Simulation summary

Q: What does r²SCAN+rVV10//rev-vdW-DF2 give for CH3CH2CCHCCHCH(a) → CHCHCCHC(a) + C2H5(a), CoSi2(110), Co/Si termination (remark: the same calculation in rev-vdW-DF2 missed its lab check)?
A: The forward barrier Ea,fwd, referenced to the adsorbed reactant is 1.52 eV.

Task: estimate the DD-PBE0 on HSE06 geometries result for a N atom occupying an O lattice site complexed with an Al atom occupying an Y lattice site (N_O–Al_Y) in cubic Y2O3 (charge 0, spin 1/2, on the Y site with 6 O at a mean 2.28 Å, about C1 symmetry, nucleus: Y with 5 O at 2.23 to 2.34 Å and 1 N at 2.46 Å, 2.46 Å from the atom with the most spin).
Answer: site spin magnetisation (Voronoi-cell integration) -0.004 electrons

Task: estimate the DD-PBE0 on HSE06 geometries result for Si on Ge's site next to interstitial H in diamond-cubic Ge (space group Fd-3m) (at the measured lattice, charge 0, spin 1/2, about C3v symmetry, nucleus: Ge with 4 Ge at 2.44 to 2.45 Å, 8.41 Å from the atom with the most spin, mean of 3 alike) (remark: this charge is never the stable one; probably depends on the cell's size; the isotropic part lacks core polarization).
Answer: isotropic ⁷³Ge hyperfine constant -14.6 MHz and ⁷³Ge axial hyperfine parameter b (defined by A∥ = a + 2b) -0.17 MHz

Q: What does HSE06 ΔSCF on r²SCAN geometries give for an In atom (with a share of the trapped electrons; neighbours O at 2.08, 2.17, 2.29 and 2.38 Å; nearest metal Ga at 2.71 Å; 4.93 Å from the defect) at interstitial H (charge -1; as a hydroxyl; nearest metals Ga at 2.4 Å, Ga at 2.5 Å, In at 3.1 Å, Ga at 3.3 Å and Ga at 3.3 Å) in amorphous phase of In-Ga-Zn-O with 1:2:1 cation stoichiometry (remark: not checked against measurements; a learned potential made the glass; metals trap two of the electrons, and in HSE06 such forms are almost never as stable as charge +1; includes a lasting rearrangement of the glass; without the cell's charged background, about 0.2 eV higher per unit of positive charge)?
A: The In 3d core-level shift (CLS) from the mean In binding energy in the pristine film is -0.28 eV.